When LiGeBiSe3 [Cm] is calculated with r²SCAN+rVV10+SOC (remark: doubtful: it includes the strain energy of another functional's geometry), the energy of formation is -0.54 eV per atom. When SnSiAs2 [I-42d] is calculated with HSE06 (remark: doubtful: it includes the strain energy of another functional's geometry), the energy of formation is 0.11 eV per atom.